DFT results

[G₀W₀@r²SCAN + r²SCAN relaxation energies] MgO (space group Fm-3m), interstitial Ag (remark: a lower state may be missing; less sure for a partly filled d or f shell; the host's gap may be too narrow; not converged with the cell's size; not checked against measurements): transition level above valence band (+1/0) = 6.55 eV, transition level above valence band (0/-1) = 7.30 eV
[HISS] β-silicon nitride, point defect Pd_{Si}, total magnetic moment 2 μB for q = 0 and 3 μB for q = -1 (remark: the spin is unsure; this method missed its lab check): transition level above valence band (0/-1) = 1.58 eV, transition level below conduction band (0/-1) = 5.05 eV